First-principles data

H4MnSOCl2 [No. 5] by r2SCAN+D3(BJ) (remark: doubtful: the cell and its end members may not have kept one structure) -> H4MnO2Cl2–H4MnS2Cl2 mixing energy (C2/m endmembers as reference) 17.14 meV per atom